Calculated properties

Calculations on a C atom (in C9H17N2O3Zr; bonded to 3 H and N; one of 4 alike) of the adsorbed product of the step O-Zr(C5H5)(NMe2)2* + O3 → O-Zr(NMe2)2(C5H5O3)* (earlier: ZrCp(NMe2)3 binds at O-H and loses NMe2 as HNMe2) on (-111)-oriented monoclinic ZrO2 after surface hydroxylation (4.5 × 10¹⁴ OH/cm² in bridging sites) (coverage 0.75 per nm²) with r2SCAN ΔSCF on r2SCAN+rVV10 geometries (remark: not checked against measurements; the product may have lower forms) yield an initial-state part of the C 1s shift (relative to C bonded to 3 H and N in gaseous ZrCp(NMe2)3) of 0.29 eV.
Calculations on the reaction Zr* + 4 F* → Zr vacancy + ZrF4(g) at a top Zr atom (originally bonded to 6 F; already out on the surface, 6.4 Å from its lattice site) on m-ZrO2(-111) fluorinated to 18.0 F per nm² (in a rebuilt form of the surface, 1.33 nm² cell) with rev-vdW-DF2//r2SCAN+rVV10 (remark: not checked against measurements; the surface has many rebuilt forms, and lower ones may exist; the surface is metastable, as it has a lower form) yield a desorption energy of the etch product of 2.01 eV.
Calculations on Os on Ga's site in wurtzite GaN (P63mc) (charge +2, spin 1/2, about Cs symmetry) with DD-PBE0 on HSE06 geometries yield a net spin on all the Ga atoms of 0.08 electrons, a net spin on all the N atoms of 0.30 electrons and a net spin on all the Os atoms of 0.61 electrons.
Calculations on Y on Ge's site next to Y on Ge's site in alpha-quartz GeO2 (P3121) (charge -1, spin 1/2, about C1 symmetry, nucleus: O with 2 Ge at 1.73 to 1.80 Å, 2.53 Å from the atom with the most spin) with r2SCAN on HSE06 geometries (remark: this charge is never the stable one) yield a quadrupole coupling eQVzz/h of ¹⁷O of -7.08 MHz and a net spin on the atom (in its Voronoi cell) of 0.054 electrons.
With DFT (r2SCAN), we obtain for O_i near the interfaces of the HfO2/SiO2/Si(001) stack (2.0 Å into the amorphous SiO2 from interface 2, the first interface of SiO2 with HfO2, bonded to 2 Hf + 1 Si at charge -2) (remark: one site in one model; shallow levels aren't counted; the defect moves or rebonds away from this site) a stable charge across the gap of Si of -2 e.
Calculations on a pair made of Mg on the Al site and Mg on the Al site in alpha-Al2O3 (charge -1, spin 1/2, about C1 symmetry, nucleus: O with 4 Al at 1.85 to 1.99 Å, 2.62 Å from the atom with the most spin) with DD-PBE0 on HSE06 geometries yield an isotropic ¹⁷O hyperfine coupling a of -2.09 MHz, an axial ¹⁷O hyperfine coupling b (A∥ = a + 2b) of -4.28 MHz, a quadrupole coupling eQVzz/h of ¹⁷O of 2.24 MHz and a net spin on the atom (in its Voronoi cell) of 0.021 electrons.
With DFT (PBEsol), we obtain for diffusion of the Mo vacancy along the coincidence interface of tetragonal MoSi2(110) with Ti-terminated TiN(111) (matched at 4:9 surface cells, rotated by 0.1°, TiN strained by 0.9% and 0.6%) (remark: the same calculation in r2SCAN missed its lab check; an idealized interface) a migration barrier (along [-111]) of 4.06 eV, a migration barrier (in the plane, perpendicular to [-111]) of 4.06 eV, a migration barrier in the easiest direction minus the bulk's of -1.56 eV and a migration barrier in the easiest direction minus the bulk's, plus the segregation energy of -3.35 eV.
Calculations on an O atom (bonded to 4 Zn; 3.19 Å from the defect) at an O vacancy with one H 2.2 Å away (charge -1; as H on metal; the missing O was bonded to 4 Zn; the metals nearest to the vacant site are Zn at 1.6 Å, Zn at 1.6 Å, Zn at 1.9 Å, Zn at 2.3 Å and Zn at 3.4 Å) in amorphous In-Zn oxide (In:Zn = 1:5) with DFT (r2SCAN) (remark: such values missed their lab check; a learned potential made the glass; it may ionize in a larger cell; metals trap two of the electrons, and in HSE06 such forms are almost never as stable as charge +1) yield a quadrupole coupling C_Q of ¹⁷O of 1.69 MHz and a field-gradient asymmetry η of 0.48.
With DFT (r2SCAN), we obtain for N on O's site next to Si on La's site in hexagonal La2O3 (P-3m1) (charge +2, on the O site with 4 La at 2.37 to 2.45 Å) a Bader charge of O (one atom 2.1 Å from the defect's centre) of -1.54 e, a Bader charge of O (one atom 2.2 Å from the defect's centre) of -0.96 e, a Bader charge of O (one atom 2.5 Å from the defect's centre) of -1.55 e, a Bader charge of O (one atom 2.6 Å from the defect's centre) of -1.55 e, a Bader charge of La (one atom 2.9 Å from the defect's centre) of 2.07 e and a Bader charge of O (one atom 3.2 Å from the defect's centre) of -1.38 e.
Calculations on an N atom (in C6H20N4Ta; bonded to 2 C and Ta; accepting an H bond from O) of the adsorbed product of the step O-Ta(NMe2)4* + NH3 → O-Ta(NH2)(NMe2)3* + HNMe2 (earlier: Ta(NMe2)5 binds at O-H and loses NMe2 as HNMe2) on hydroxylated α-cristobalite SiO2(101) (single silanols, 4.9 OH/nm²) (coverage 0.61 per nm²) with HSE06 ΔSCF on r2SCAN+rVV10 geometries (remark: its lab check passed, but had no case like this; the product may have lower forms) yield a core-level N 1s binding energy (from the vacuum level of the adsorbate-free surface, calibrated to one measured line) of 404.24 eV.
Calculations on H abstraction from N2H4* forming NH2NH* and H* on Ir(211) functionalized with 1.6 acac per nm² (1.82 nm² cell, acac: acetylacetonate) with rev-vdW-DF2 (remark: this method missed its lab check on clean surfaces' barriers; the layer rearranges into a higher form than its reference, and a lower one may exist; the layer has a lower arrangement that the search missed; the layer rearranges into a lower form than its reference; the search may have missed a lower arrangement of the layer) yield an activation barrier from the adsorbed reactant of 0.78 eV and a reverse activation barrier from the separately adsorbed products of 1.08 eV.
Calculations on the gas-phase ion-pair formation e⁻ + AsMe2(OiPr) → AsMe2⁻ + OiPr⁺ (rearranged) + e⁻ with r2SCAN-D4//ωB97X-D3(BJ) (remark: not checked against measurements) yield a thermochemical threshold energy at 0 K of 8.03 eV.
Calculations on Pca2₁ HfO2 with 6.25% Mg on cation sites, compensated by vacancies on 3.12% of O sites (clamped to the polar phase's (001) plane at -2% biaxial strain, in its own lowest orientation, one quasi-random Hf30Mg2O62 cell) with r2SCAN+rVV10 yield a mean Bader charge of Mg of 1.76 e, a mean Bader charge of Hf of 2.72 e and a mean Bader charge of O of -1.37 e.
Calculations on a neutral Sc atom on Al's site in H-covered AlN(000-1) (H on three top atoms in four, 1.00 nm² cell) with r2SCAN+rVV10 (remark: this method missed its lab check) yield a segregation energy from the sixth atomic layer to the second atomic layer (negative if favourable) of 0.04 eV and a segregation energy from the sixth atomic layer to the fourth atomic layer (negative if favourable) of -0.22 eV.
With rev-vdW-DF2, we obtain for SiI2OCH(CH3)2 adsorbed on Si/Ti-terminated C54-TiSi2(131) (axes a < b < c) (remark: this method missed its lab check; some starts fell apart, so it may be short-lived) a formation energy (against CH4(g), H2O(g), SiH4(g), HI(g) and H2(g)) of -2.90 eV.
With transition-state theory on r2SCAN+rVV10, we obtain for one H2O molecule in GeSe with an amorphous structure (remark: not checked against measurements; a learned potential made the glass; may hold only below about 10^4 Pa; uncertain by an order of magnitude or more; a real film may be far more permeable; in some cells a lower path may be missing, or what the saddle joins is unconfirmed, or the barrier is only a lower bound for its path) a log10 of the permeability in mol/(m s Pa) (dilute gas, 25 °C, median over 5 cells) of -26.6.
Calculations on a pair made of a vacant Te site and As on the Te site in zincblende CdTe (charge +1, atom: Te with 4 Cd at 2.76 to 2.88 Å, 4.7 Å from the defect) with PBEsol ΔSCF on r2SCAN geometries (remark: such values missed their lab check, which had only other elements) yield a core-level Te 3d binding-energy shift (relative to the perfect crystal) of 0.38 eV.
Calculations on La:HfO2 in the non-polar Pbcn phase, with La on 6.25% of cation sites and compensating V_O on 1.56% of O sites (clamped to the polar phase's (111) plane at +2% biaxial strain, in its own lowest orientation, one quasi-random Hf30La2O63 cell) with HSE06 on r2SCAN+rVV10 geometries (remark: not checked against measurements) yield a highest filled level relative to the polar Pca21 film's (aligned at the anions) of -0.15 eV and a lowest empty level relative to the polar Pca21 film's (aligned at the anions) of -0.24 eV.
With r2SCAN with HSE06 band edges, we obtain for Sr on the Si site in zincblende Ge0.5Si0.5 (remark: not converged with the cell's size; unreliable, as a larger cell changes the relaxation energy greatly) a relaxation energy (hole capture at charge -1) of 0.24 eV.
With hybrid DFT (HSE06), we obtain for Ag on Zn's site in zinc-blende ZnSe (F-43m) (in its lowest form at each charge) (remark: not checked against measurements) a change in formation energy at a hydrostatic volume change of -1.5% (charge -1, Fermi level at the valence band top) of 43 meV, a change in formation energy at a hydrostatic volume change of +1.5% (charge -1, Fermi level at the valence band top) of -43 meV, a change in formation energy at -2% biaxial strain in the (001) plane in the most favourable orientation (charge -1, Fermi level at the valence band top) of -18 meV, a change in formation energy at +2% biaxial strain in the (001) plane in the most favourable orientation (charge -1, Fermi level at the valence band top) of -151 meV, a change in formation energy at -1% strain under uniaxial stress along [110] in the most favourable orientation (charge -1, Fermi level at the valence band top) of -34 meV and a change in formation energy at +1% strain under uniaxial stress along [110] in the most favourable orientation (charge -1, Fermi level at the valence band top) of -38 meV.
With DD-PBE0 on HSE06 geometries, we obtain for a pair made of Sc on the Al site and B on the Al site in wurtzite AlN (P63mc) (charge -1, spin 1/2, about C1 symmetry, nucleus: Al with 4 N at 1.88 to 1.90 Å, 5.31 Å from the atom with the most spin) (remark: the isotropic part lacks core polarization) an isotropic ²⁷Al hyperfine coupling a of 53.6 MHz and an axial ²⁷Al hyperfine coupling b (A∥ = a + 2b) of 2.15 MHz.
Calculations on the recoil ejection of Mg from the surface of hydroxylated MgO(111), with 13.1 bridging OH per nm² (kick along the outward normal to the Mg atom, which has 6 Mg-O bonds to the surface and lies 2.02 Å below the highest atom, 0.91 nm² cell at 0 K, one trajectory after a recoil of 22.13 eV) with r2SCAN molecular dynamics yield a rise of the Mg (at 85.83 fs) of 6.52 Å.
Calculations on Ga on the C site in 3C-SiC (charge +1, 2 unpaired electrons, no free-carrier scattering) with r2SCAN + T-matrix and Boltzmann transport (remark: this method missed its lab check on dopants that give free carriers; the defect's scattering is probably a little low; leaves out scattering by the defect's spin or reorientation; may not be converged in the phonon mesh; rough, as its electronic state depends on the k-points) yield a threshold defect concentration (lowering the lattice thermal conductivity at 300 K by 10%) of 1.1e+18 cm⁻³ and a threshold defect concentration (lowering the lattice thermal conductivity at 300 K by 50%) of 3e+19 cm⁻³.
Calculations on the etch step (*Ge)GeF3 + HCl(g) → *GeH + GeClF3(g) (HCl breaking the last Ge-Ge back bond; once the site has reacted with 2 F2) on Ge(100)(2×1) with two F atoms per dimer (one on each Ge) (1.28 nm² cell) with r2SCAN+rVV10 (remark: not checked against measurements; a better way to the gas may need less; may include the relief of strain in an etched pit; other bonds change too) yield a desorption energy of the gaseous product of 0.69 eV.
Calculations on 2H-MoTe2 (P63/mmc) with Ti on 4.17% of the Mo sites (5.4×10²⁰ cm⁻³) (bulk layered crystal, periodic array of neutral dopants, at the undoped r2SCAN+rVV10 lattice, site symmetry mm2, no spin-orbit coupling) with TASK on r2SCAN+rVV10 geometries (remark: not checked against measurements; another form is close in energy, and other methods may prefer it) yield a magnetic moment per dopant of 2 μB, a magnetic moment on Ti of 0.22 μB and a magnetic moment on Ti's neighbors of -0.18 μB.
With r2SCAN+rVV10, we obtain for the reaction Si-H + HCl → Si-Cl + H2 of one molecule with one Si-H bond in amorphous hydrogenated silicon-rich nitride (SiN:H) with 13 atomic percent hydrogen (simulation cell Si52N56H16) (at one 1.48 Å bond picked as typical, with the attacked Si bonded to 1 H and 3 N, and the leaving H to 1 Si, before the molecule comes) (remark: the glass is a bond-switching model) a Bader charge of the attacked Si of 3.01 e and a Bader charge of the leaving H of -0.68 e.
Calculations on the gas-phase silylation reaction CoCl2 + SiH2Cl2 → Co(SiHCl2)Cl + HCl with ωB97X-D3(BJ) yield a H-Cl distance (new bond in the second product) of 1.28 Å and a H-Cl Mayer bond order (new bond in the second product) of 0.99.
With r2SCAN+rVV10//rev-vdW-DF2, we obtain for EtCpH adsorbed on Al-terminated NiAl(100) (EtCpH: 1-ethylcyclopentadiene) (remark: the same calculation in rev-vdW-DF2 missed its lab check on binding energies) a harmonic free energy of adsorption at 10 Pa (200 °C) of -1.36 eV, a harmonic free energy of adsorption at 10 Pa (300 °C) of -1.05 eV and a harmonic free energy of adsorption at 10 Pa (400 °C) of -0.74 eV.
Calculations on a Ga atom (bonded to 5 O; 3.77 Å from the defect) at an O vacancy (charge +2; the missing O was bonded to 2 Ga and 1 Zn; nearest metals Ga at 1.6 Å, Ga at 2.4 Å, Zn at 2.7 Å, Ga at 3.0 Å and Ga at 3.5 Å) in amorphous multicomponent oxide with In, Ga and Zn cations in a mole ratio of 1:4:1 with DFT (r2SCAN) (remark: not checked against measurements; a learned potential made the glass; includes a lasting rearrangement of the glass; without the cell's charged background, about 0.2 eV higher per unit of positive charge; with the core hole its sign may differ) yield an initial-state Ga 1s binding-energy shift (relative to its element's mean in the defect-free film) of 0.60 eV and an initial-state Ga 1s binding-energy shift (relative to the same atom without the defect) of 0.35 eV.
Calculations on gaseous Hf(NHtBu)(OMe)3⁻ (doublet, anion of: (tert-butylamido)trimethoxohafnium) with ωB97X-D3(BJ) (remark: the ion is at best metastable) yield a Hirshfeld charge on the Hf atom of 0.46 e, a Hirshfeld charge on the tert-butylamido ligand of -0.33 e, a least positive Hirshfeld charge on one methoxo ligand of -0.41 e, a most positive Hirshfeld charge on one methoxo ligand of -0.34 e, a Hirshfeld spin population on the Hf atom of 0.68 and a Hirshfeld spin population on the tert-butylamido ligand of 0.04.
With DFT (r2SCAN), we obtain for an O atom (bonded to 2 Ga and 2 Zn; 3.97 Å from the defect) at interstitial H (charge +1; as a hydroxyl; nearest metals Ga at 2.4 Å, Zn at 2.5 Å, Ga at 2.6 Å, Zn at 3.1 Å and Zn at 3.1 Å) in amorphous Ga-Zn-O with Ga:Zn = 1:1 (remark: such values missed their lab check; a learned potential made the glass; includes a lasting rearrangement of the glass) a quadrupole coupling C_Q of ¹⁷O of 2.37 MHz and a field-gradient asymmetry η of 0.33.
Calculations on OH⁻-induced splitting of Ge(OGeH3)(OH)2-OGeH3 (GeO2 model cluster) at its Ge–O bond under aqueous conditions (3 further explicit waters, etchant at 1 mol/L, associative path) with PBE0-D3(BJ)/SMD//B3LYP-D4 (remark: this method missed its lab check; the change with temperature is unreliable) yield a log10 of the Eyring rate per bond in s⁻¹ (80 °C, 1 mol/L of etchant) of 6.3.